* the reaction CO* → C* + O* on Ru(10-15): optB88-vdW//rev-vdW-DF2 (remark: the same calculation in rev-vdW-DF2 missed its lab check) activation energy (E_a) relative to the adsorbed reactant state 0.90 eV, apparent activation barrier, referenced to the gas-phase reactant -1.13 eV
* MoOI3* → MoOI2* + I* on Mo(110): r2SCAN+rVV10//rev-vdW-DF2 (remark: the same calculation in rev-vdW-DF2 missed its lab check; the barrier may be too low, as DFT didn't follow the whole path) activation energy (E_a) relative to the adsorbed reactant state 0.27 eV